## Sc₂Ni₂Si [Immm]
SevenNet-l3i5 (machine-learned potential) results
G_H: 42.32 GPa
isotropic Young's modulus in the Voigt–Reuss–Hill (VRH) scheme: 115.2 GPa
Poisson's ratio (Voigt–Reuss–Hill average): 0.361
longitudinal wave velocity of the polycrystalline aggregate: 6.216 km s⁻¹
polycrystalline transverse sound velocity: 2.897 km s⁻¹
elastic Debye temperature θ_D: 389.5 K

## Rb₃K₂AgBiSb [R3m]
PBEsol results
G_H: 6.83 GPa
isotropic Young's modulus in the Voigt–Reuss–Hill (VRH) scheme: 17.77 GPa
maximum zone-centre phonon frequency ω_max of the modelled cell: 177.1 cm^-1
energy relative to the composition-weighted average of Rb₃K₂AgSb₂ and Rb₃K₂AgBi₂ in their R3̄m forms: 0.685 meV per atom
Poisson's ratio (Voigt–Reuss–Hill average): 0.302
longitudinal wave velocity of the polycrystalline aggregate: 2.419 km s⁻¹

## Pt4SO3 [I-42m]
PET-OMAD-S (machine-learned potential) results
G_H: 33.49 GPa
isotropic Young's modulus in the Voigt–Reuss–Hill (VRH) scheme: 94.20 GPa
maximum zone-centre phonon frequency ω_max of the modelled cell: 567.4 cm^-1
energy relative to the composition-weighted average of PtS and PtO in their P42/mmc forms: 27.72 meV per atom
Poisson's ratio (Voigt–Reuss–Hill average): 0.406
longitudinal wave velocity of the polycrystalline aggregate: 4.062 km s⁻¹

## Y₃Pd₂Zn [P4/mmm]
PET-OMat-S (machine-learned potential) results
G_H: 29.29 GPa
isotropic Young's modulus in the Voigt–Reuss–Hill (VRH) scheme: 77.81 GPa
elastic stiffness coefficient c11: 113.5 GPa
elastic stiffness coefficient c12: 57.14 GPa
elastic stiffness coefficient c13: 60.08 GPa
elastic stiffness coefficient c33: 98.96 GPa

## Ga₆N₅As [P31m]
GFN1-xTB (tight binding) results
G_H: 46.16 GPa
isotropic Young's modulus in the Voigt–Reuss–Hill (VRH) scheme: 117.1 GPa
elastic stiffness coefficient c11: 152.9 GPa
elastic stiffness coefficient c12: 55.36 GPa
elastic stiffness coefficient c13: 43.01 GPa
elastic stiffness coefficient c33: 168.0 GPa

## Ce₂TeH₄ [R3̄m]
MACE-MPA-0 (machine-learned potential) results
G_H: 44.94 GPa
isotropic Young's modulus in the Voigt–Reuss–Hill (VRH) scheme: 107.3 GPa
elastic stiffness coefficient c11: 131.4 GPa
elastic stiffness coefficient c12: 30.59 GPa
elastic stiffness coefficient c13: 21.23 GPa
elastic stiffness coefficient c33: 119.1 GPa

## HfRhPdAg [Pmmm]
PET-MAD-S 1.6 (machine-learned potential) results
G_H: 71.35 GPa
isotropic Young's modulus in the Voigt–Reuss–Hill (VRH) scheme: 186.9 GPa
Poisson's ratio (Voigt–Reuss–Hill average): 0.310
longitudinal wave velocity of the polycrystalline aggregate: 4.492 km s⁻¹
polycrystalline transverse sound velocity: 2.357 km s⁻¹
elastic Debye temperature θ_D: 311.3 K

## CaLa2PtAl3Ge2 [Amm2]
PET-OMat-S (machine-learned potential) results
G_H: 41.12 GPa
isotropic Young's modulus in the Voigt–Reuss–Hill (VRH) scheme: 103.4 GPa
Poisson's ratio (Voigt–Reuss–Hill average): 0.257
longitudinal wave velocity of the polycrystalline aggregate: 4.518 km s⁻¹
polycrystalline transverse sound velocity: 2.584 km s⁻¹
elastic Debye temperature θ_D: 304.4 K

## LiCaBN₂ [I4̄m2]
PBEsol results
G_H: 11.87 GPa
isotropic Young's modulus in the Voigt–Reuss–Hill (VRH) scheme: 33.54 GPa
elastic stiffness coefficient c11: 76.54 GPa
elastic stiffness coefficient c12: 65.20 GPa
elastic stiffness coefficient c13: 50.25 GPa

## ScPd4Au [F-43m]
SevenNet-0 (machine-learned potential) results
G_H: 37.22 GPa
isotropic Young's modulus in the Voigt–Reuss–Hill (VRH) scheme: 102.7 GPa
elastic stiffness coefficient c11: 173.5 GPa
elastic stiffness coefficient c12: 126.4 GPa
elastic stiffness coefficient c44: 50.56 GPa
Poisson's ratio (Voigt–Reuss–Hill average): 0.380

## In₃Al₂AsSb₄ [R3m]
PET-OMAD-S (machine-learned potential) results
G_H: 22.66 GPa
isotropic Young's modulus in the Voigt–Reuss–Hill (VRH) scheme: 58.45 GPa
elastic stiffness coefficient c11: 80.42 GPa
elastic stiffness coefficient c12: 30.37 GPa
elastic stiffness coefficient c13: 27.05 GPa
elastic stiffness coefficient c33: 87.63 GPa

## HfTaCu [P4/nmm]
PET-MAD-S 1.6 (machine-learned potential) results
G_H: 46.46 GPa
isotropic Young's modulus in the Voigt–Reuss–Hill (VRH) scheme: 124.5 GPa
elastic stiffness coefficient c11: 154.3 GPa
elastic stiffness coefficient c12: 114.4 GPa
elastic stiffness coefficient c13: 110.4 GPa
elastic stiffness coefficient c33: 198.3 GPa

## NaGaH [R3̄m]
PBEsol results
G_H: 21.87 GPa
isotropic Young's modulus in the Voigt–Reuss–Hill (VRH) scheme: 53.07 GPa
elastic stiffness coefficient c11: 72.49 GPa
elastic stiffness coefficient c12: 14.50 GPa
elastic stiffness coefficient c13: 13.55 GPa
elastic stiffness coefficient c33: 52.74 GPa

## MgPbSn2Te4 [P2/m]
PET-OMAD-S (machine-learned potential) results
G_H: 23.16 GPa
isotropic Young's modulus in the Voigt–Reuss–Hill (VRH) scheme: 58.69 GPa
Poisson's ratio (Voigt–Reuss–Hill average): 0.267
longitudinal wave velocity of the polycrystalline aggregate: 3.306 km s⁻¹
polycrystalline transverse sound velocity: 1.864 km s⁻¹
elastic Debye temperature θ_D: 197.6 K

## SbAlSe₃ [R3m]
MACE-MPA-0+D3(BJ) (machine-learned potential) results
G_H: 14.48 GPa
isotropic Young's modulus in the Voigt–Reuss–Hill (VRH) scheme: 37.56 GPa
elastic stiffness coefficient c11: 72.39 GPa
elastic stiffness coefficient c12: 38.78 GPa
elastic stiffness coefficient c13: 13.59 GPa
elastic stiffness coefficient c33: 33.78 GPa

## Na7TaO6 [R3]
PBEsol results
G_H: 13.28 GPa
isotropic Young's modulus in the Voigt–Reuss–Hill (VRH) scheme: 37.42 GPa
elastic stiffness coefficient c11: 89.41 GPa
elastic stiffness coefficient c12: 79.22 GPa
elastic stiffness coefficient c13: 44.01 GPa